Computed values

At the r2SCAN meta-GGA level, Bi3AsO6 (P2_1/m) shows a density of 7.94 g/cm³ and a cohesive energy of 3.94 eV/atom.